DFT results

one antimony atom on an unsupported 1T-phase TiS2 monolayer with one sulfur vacancy on the upper side (at the transition state for crossing the sheet) was studied in r2SCAN+rVV10, where its deformation energy of the sheet equals 4.16 eV. one Ru atom on suspended single-layer 1T-SnS2 with a closest-spaced pair of V_S, one per face (at the transition state for crossing the sheet) was studied in r2SCAN+rVV10, where its deformation energy of the sheet equals 4.32 eV. one Pt atom on free-standing monolayer h-BN with a six-atom hole (one ring) whose 6 rim atoms each carry one H (at the transition state for crossing the sheet) was studied in r2SCAN+rVV10 (remark: the highest hop lies on one face, not in the crossing), where its deformation energy of the sheet equals 0.58 eV. Within r2SCAN+rVV10, one Pt atom on free-standing monolayer 1H-MoS2 with one S vacancy in the top face, under 6% biaxial tensile strain (at the transition state for crossing the sheet) is found to have a deformation energy of the sheet of 2.07 eV. single Ag atom on unsupported 1H-phase MoS2 monolayer with one substitutional O at an upper-face S site (at the transition state for crossing the sheet) was studied in r2SCAN+rVV10, where its deformation energy of the sheet equals 7.43 eV. Within r2SCAN+rVV10, single Cu atom on freestanding 1H-WS2 monolayer with two adjacent S column vacancies (four S atoms missing) (at the transition state for crossing the sheet) is found to have a deformation energy of the sheet of 1.68 eV. Within r2SCAN+rVV10, single Ta atom on unsupported 1H-phase MoSe2 monolayer with a pore left by removing one Mo and its full shell of six Se (at the transition state for crossing the sheet) is found to have a deformation energy of the sheet of 1.57 eV. one Ga atom on free-standing pristine monolayer 1H-WS2 (at the transition state for passing through) was studied in r2SCAN+rVV10, where its deformation energy of the sheet equals 7.63 eV. one cesium atom on a suspended hexagonal BN single layer with one nitrogen monovacancy (at the transition state for crossing the sheet) was studied in r2SCAN+rVV10, where its deformation energy of the sheet equals 9.75 eV. one Zr atom on a substrate-free 1H-TaS2 single layer with an isolated S vacancy in the upper atomic plane of S (at the transition state for crossing the sheet) was studied in rev-vdW-DF2, where its deformation energy of the sheet equals 4.19 eV. one palladium atom on an unsupported 1T-phase TiS2 monolayer with one sulfur vacancy on the upper side (at the transition state for crossing the sheet) was studied in r2SCAN+rVV10, where its deformation energy of the sheet equals 0.86 eV. lone titanium atom on a free-standing one-layer 1H-WS2 membrane with a top-side S vacancy dimer (at the transition state for crossing the sheet) was studied in r2SCAN+rVV10, where its deformation energy of the sheet equals 5.58 eV. Within r2SCAN+rVV10, one Rh atom on free-standing pristine monolayer 1T-PtS2 (at the transition state for passing through) is found to have a deformation energy of the sheet of 5.75 eV. Within r2SCAN+rVV10, single Mn atom on freestanding 1H-WS2 monolayer with two adjacent S column vacancies (four S atoms missing) (at the transition state for crossing the sheet) is found to have a deformation energy of the sheet of 3.04 eV. Co adatom on freestanding h-BN monolayer with one B vacancy and 3 O substituents on its rim (at the transition state for crossing the sheet) was studied in r2SCAN+rVV10, where its deformation energy of the sheet equals 2.26 eV. Within rev-vdW-DF2, one K atom on free-standing pristine monolayer 1H-TaS2 (at the transition state for passing through) is found to have a deformation energy of the sheet of 6.32 eV. free-standing defect-free H-phase MoS2 monolayer with one Rh adatom, at 2% biaxial tensile strain (at the transition state for crossing the sheet) was studied in r2SCAN+rVV10, where its deformation energy of the sheet equals 6.20 eV. Bi adatom on free-standing 1H-MoSe2 monolayer with a MoSe_3 vacancy cut from the upper face, one Mo removed with three of its Se neighbours (at the transition state for crossing the sheet) was studied in r2SCAN+rVV10, where its deformation energy of the sheet equals 1.92 eV. a single Fe atom on free-standing graphene with an O-doped divacancy (4 rim C atoms replaced by O) (at the transition state for crossing the sheet) was studied in r2SCAN+rVV10 (remark: a lower path may be missing), where its deformation energy of the sheet equals 5.19 eV. Within r2SCAN+rVV10, one Pb atom on free-standing monolayer 1H-MoS2 with two neighbouring S vacancies in the upper face (at the transition state for passing through) is found to have a deformation energy of the sheet of 7.05 eV. one nickel atom on an unsupported, defect-free monolayer of 1T-ZrS2 (at the transition state for crossing the sheet) was studied in r2SCAN+rVV10, where its deformation energy of the sheet equals 1.80 eV. Au adatom on free-standing 1H-WSe2 monolayer with a WSe_3 vacancy cut from the upper face, one W removed with three of its Se neighbours (at the transition state for crossing the sheet) was studied in r2SCAN+rVV10, where its deformation energy of the sheet equals 0.91 eV. one Mg atom on a substrate-free 1H-MoTe2 single layer with an isolated Te vacancy in the upper atomic plane of Te (at the transition state for crossing the sheet) was studied in r2SCAN+rVV10, where its deformation energy of the sheet equals 3.52 eV. Within rev-vdW-DF2, one Mo atom on free-standing pristine monolayer 1H-TaS2 (at the transition state for passing through) is found to have a deformation energy of the sheet of 5.71 eV.